CsYP4O12 (space group P21/c) by r2SCAN meta-GGA => stiffness matrix element C44 55.0 GPa, stiffness matrix element C55 36.1 GPa, stiffness matrix element C66 42.8 GPa, stiffness matrix element C15 -8.8 GPa, stiffness matrix element C25 -15.5 GPa, stiffness matrix element C35 -7.0 GPa